| Formula | Space group | Case | Method | Remark | Surface energy σ [J m-2] |
|---|---|---|---|---|---|
| Mn2FeTaO6 | No. 146 | (01-15) slab | r2SCAN | may be polar | 1.22 |
| SrPd3P2 | No. 12 | (1 1 -2) slab | r2SCAN | - | 0.92 |
| Na2PdSe2 | Cmc21 | (010) surface | r2SCAN+rVV10 | - | 0.62 |
| SrPt2B | P6222 | (11-22) surface | r2SCAN | - | 1.15 |
| Y3Co8Sn4 | P63mc | (10-10) surface | r2SCAN | - | 1.42 |
| LaFe2H6 | P6/mmm | (0001) surface | r2SCAN | - | 1.36 |
| Pr2Mo4O15 | No. 2 | (0 0 1) slab | r2SCAN | - | 0.61 |
| Ti2Sn3 | No. 64 | (1 0 1) slab | r2SCAN | - | 1.06 |